Computed values

PBE gives 4H diamond (C) in P63/mmc a hole conductivity effective mass (directional harmonic mean) of 0.480 m_e. Measurements on C (diamond, Fd-3m) find a hole mass of 1.1 m_e (300 K).
r2SCAN predicts that ordered Ga₀.₅Al₀.₅Sb in P3m1 has a hole conductivity effective mass (directional harmonic mean) of 0.142 m_e.